With r²SCAN, we obtain for Ca₃Mg₃In₈ in Immm an absorption of a small sphere in water (400 to 700 nm) of 11 μm²/μm³ and an absorption of a small sphere in water (700 to 1350 nm) of 3.9 μm²/μm³.
Calculations on Ca2NiRuSi2 in P-4m2 with r²SCAN yield an absorption of a small sphere in water (400 to 700 nm) of 23 μm²/μm³ and an absorption of a small sphere in water (700 to 1350 nm) of 5.8 μm²/μm³.
With r²SCAN, we obtain for HfNi₂Sn₂ in P4/nmm an absorption of a small sphere in water (400 to 700 nm) of 15 μm²/μm³ and an absorption of a small sphere in water (700 to 1350 nm) of 4.9 μm²/μm³.
With r²SCAN, we obtain for Fe₄Ni₃ in P6/mmm an absorption of a small sphere in water (400 to 700 nm) of 13 μm²/μm³ and an absorption of a small sphere in water (700 to 1350 nm) of 4.5 μm²/μm³.